Computed values

freestanding (101)-oriented HfO<sub>2</sub> thin film 8 cation layers thick, cut from the ferroelectric orthorhombic Pca2_1 phase, polar axis c, with 1 × (O²⁻ added on the positive face and O²⁻ taken off on the negative face) per 36 Å² cell by PBEsol on r²SCAN+rVV10 geometries (remark: not checked against measurements; includes the effect of the field from its faces' net charge) => slab energy in excess of the bulk crystal divided by the total area of both surfaces 1.847 J/m², relative energy ΔE referenced to monoclinic P21/c bulk 584.4 meV per cation, reaction energy per pair of charges placed on the surfaces, relative to the clean slab (negative if favourable) -0.559 eV
aqueous [WO2(C2H4NO2)(OH)(H2O)], octahedral, singlet, ligand bound by 1 amine N and 1 carboxyl O; ligand, in any protonation state: glycinate by ωB97M-V/SMD//B3LYP-D4 with 12 explicit outer waters => total IAO charge of the explicit outer hydration shell 0.11 e